Simulation summary

Co₃PdSi₄ [R3, no. 146] by LAK -> D(E) averaged from about 0.2 eV below to about 0.2 eV above EF 0.426 states/eV per atom